DFT results

crystal & space group & method & N(E$_F$) [per eV per atom] \\
\hline
La2Ir4ZnP3 & P-4m2 & r2SCAN & 0.41 \\
ordered In$_{0.4}$Ga$_{0.6}$ & R$\bar{3}$m & r2SCAN & 0.40 \\
SrMg$_8$Al$_4$ & I4/mmm & r2SCAN & 0.40 \\
AlB2-type TiB$_2$ & P6/mmm & r2SCAN & 0.12 \\
Mg$_6$AgGa$_2$ & C2/m & r2SCAN & 0.31 \\
Zr$_2$TiPd$_3$ & Imma & r2SCAN & 0.80 \\
YSc2Cu3 & P4/mmm & r2SCAN & 0.60 \\
CaMg$_8$Ir$_4$ & I4/mmm & r2SCAN & 0.48 \\
La$_2$YMg$_6$ & P6/mmm & r2SCAN & 0.79 \\
Cs$_2$BaV$_3$F$_{12}$ & C2/m & r2SCAN+U & 0.19 \\
Sc$_2$FeCo$_2$ & Immm & r2SCAN & 0.65 \\
Au4Zn5 & I4/mmm & r2SCAN & 0.23 \\